| Formula | Space group | System | Functional | Result |
|---|---|---|---|---|
| In2Te | C2/m | -3% biaxial strain in the (001) plane | DFT (PBEsol) | distance from indium to the furthest atom in its first coordination sphere 3.536 Å |
| ordered InP₀.₇₅Sb₀.₂₅ | Amm2 | +1.5% equibiaxial strain in (100) | DFT (r2SCAN) | distance from indium to the furthest atom in its first coordination sphere 2.785 Å; lattice strain Δd/d0 of the (100) planes -0.957 % |
| ScInS₃ | P2₁/m | +0.75% uniaxial deformation along [010] | HSE06+D3 | distance from indium to the furthest atom in its first coordination sphere 2.575 Å; mean transverse normal strain -0.220 % |
| Ag2In | Cmcm | +0.75% biaxial strain in the (001) plane | DFT (r2SCAN) | distance from indium to the furthest atom in its first coordination sphere 3.139 Å |